First-principles data

The etch step (*O)2SiF(OH) + HF(g) → (*O)2SiF2 + H2O(g) (HF replacing OH) on a-SiO₂ with 4.1 OH/nm² (initial Si site coordination: 1 F at 1.59 Å + 3 O at 1.59/1.61/1.63 Å, A_cell = 1.45 nm²) was studied in RPBE//r2SCAN+rVV10 (remark: r2SCAN+rVV10 missed its lab check on barriers; one patch of a glass that a learned potential made; one site of one small amorphous model; the reference surface relaxed to a lower form; the surface is metastable, as it has a lower form), where its activation barrier (from the adsorbed state) equals 1.00 eV, its transition-state energy (relative to the separated reactants) equals 0.81 eV and its reverse barrier (from an intermediate) equals 0.85 eV.
The reaction Cl* + H* → HCl(g) (recombinative desorption; both atoms leave one Ge atom) with both atoms from the first of two neighbouring top atoms that aren't dimerised (GeH-Cl and GeH-H) on otherwise H-passivated Ge(001)-2×1 surface (surface cell area 2.56 nm²) was studied in r2SCAN+rVV10 (remark: this method missed its lab check on barriers), where its activation barrier equals 1.91 eV and its reverse barrier (from the adsorbed products) equals 0.62 eV.
Within RPBE//r2SCAN+rVV10, the reaction Hf(NMe2)4 → Hf(NMe2)3* + NMe2* (dissociative adsorption) on bare Mo(110) surface (surface cell area 1.12 nm²) (remark: r2SCAN+rVV10 missed its lab check on barriers; a higher saddle may lie on the way; the saddle covers only a later part of the step) is found to have an activation barrier (from the adsorbed state) of 0.55 eV, a transition-state energy (relative to the separated reactants) of 0.47 eV and a reverse barrier of 0.64 eV.
The etch step (*Si)(*SiH)2SiH + NH3(g) → (*Si)(*SiH)SiH(NH2) + *SiH2 (NH3 breaking the Si-Si chain bond) on H-terminated Si(110) (one H per surface Si atom) (1.25 nm² supercell) was studied in HSE06-D3(BJ)//r2SCAN+rVV10 with a CCSD(T) cluster correction (remark: r2SCAN+rVV10 missed its lab check on barriers), where its activation barrier (from the adsorbed state) equals 1.99 eV, its transition-state energy (relative to the separated reactants) equals 1.84 eV, its reverse barrier equals 1.25 eV and its overall barrier (largest rise from any state to a later one) equals 1.99 eV.
Within rev-vdW-DF2//r2SCAN+rVV10, the reaction Ru(chd)(CO)3 → Ru(chd)(CO)2* + CO (neutral ligand's displacement; chd = 1,3-cyclohexadiene) on β-phase Si₃N₄(0001) with surface group densities of 6.0 nm⁻² (NH₂) and 6.0 nm⁻² (NH) (surface cell area 1.50 nm²) (remark: not checked against measurements; a lower path may exist) is found to have an activation barrier (from the adsorbed state) of 1.54 eV, a transition-state energy (relative to the separated reactants) of 1.03 eV, a reverse barrier (from the adsorbed products) of 0.51 eV and an overall barrier (largest rise from any state to a later one, desorption included) of 1.54 eV.
Within r2SCAN+rVV10, the reaction [CH3O3S]* + MoCl5 → Cl* + [CH3O3S]MoCl4* at a full inhibitor layer of methanesulfonic acid (bound by MeSO3H → CH3SO3* + ½ H2; 6.1 per nm²) on bare W(110) surface (1.48 nm² surface unit cell) (remark: not checked against measurements; from a constrained structure, not a true saddle; the adsorbed precursor is ionized, so this holds only at about one per cell) is found to have an activation barrier (from the adsorbed state) of 4.41 eV.
The etch step *HfBr + HBr(g) → *HfBr-Br + H (on 1 O) (HBr splitting its H-Br bond; once the site has reacted with 1 HBr) on m-HfO₂(-111), clean surface (surface unit cell of 1.31 nm²) was studied in r2SCAN+rVV10 (remark: not checked against measurements; the saddle may be that of another motion), where its activation barrier (from an intermediate) equals 0.36 eV and its transition-state energy (relative to the separated reactants) equals -0.42 eV.
Within r2SCAN+rVV10, the reaction N-H* + Ge2H6 → N-GeH3* + GeH4 on amorphous Si₂N₂O (1.7 NH₂/nm², 3.4 OH/nm², 3.4 NH/nm²) (1.18 nm² surface unit cell) (remark: this method missed its lab check on barriers; a higher saddle may lie on the way; an approximate top, which may be no true saddle; its edge-sharing tetrahedra may be unusually reactive; one patch of a glass that a learned potential made; the slab has a lower form) is found to have an activation barrier (from the adsorbed state) of 1.75 eV and a transition-state energy (relative to the separated reactants) of 1.28 eV.
The reaction RuCpEt(CO)2 → Ru(C5H5)Et(CO)* + CO (RuCpEt(CO)2 = dicarbonyl(cyclopentadienyl)(ethyl)ruthenium) on a-Al₂O₃ (7.2 OH/nm²) (1.11 nm² surface unit cell) was studied in rev-vdW-DF2//r2SCAN+rVV10 (remark: r2SCAN+rVV10 missed its lab check on barriers; includes a surface proton's move; one patch of a glass that a learned potential made; the slab has a lower form), where its activation barrier (from the adsorbed state) equals 2.12 eV.
Within r2SCAN+rVV10, the reaction H* + H* → H2(g) (recombinative desorption) at the two atoms of one dimer (Ge-H and Ge-H) on otherwise clean Si(001)-(2×1) surface (surface cell area 2.36 nm²) (remark: this method missed its lab check on barriers; a higher saddle may lie on the way; other bonds change too; the surface rearranged as it relaxed) is found to have an activation barrier of 2.02 eV and a reverse barrier (from the adsorbed products) of 0.77 eV.
Within ωB97M-V//r2SCAN+rVV10 with a CCSD(T) cluster correction, the reaction NH2* → NH* + H* (decomposition of an adsorbed fragment; the group's H moves to a surface Si atom that is two bonds from its site) at two neighbouring top atoms (Si-NH2 and bare Si) on otherwise H-terminated 4H-SiC(0001) (surface cell area 0.98 nm²) (remark: r2SCAN+rVV10 missed its lab check on barriers) is found to have an activation barrier of 1.96 eV and a reverse barrier of 0.90 eV.
The etch step CF4(g) → CF3 (on 1 O) + F (on 2 In) (CF4 breaking its C-F bond) on In₂O₃(111) (bixbyite, Ia-3, clean surface) (1.78 nm² supercell) was studied in RPBE//r2SCAN+rVV10 (remark: not checked against measurements), where its activation barrier (from the adsorbed state) equals 2.15 eV, its transition-state energy (relative to the separated reactants) equals 2.31 eV, its reverse barrier equals 3.64 eV and its overall barrier (largest rise from any state to a later one) equals 2.31 eV.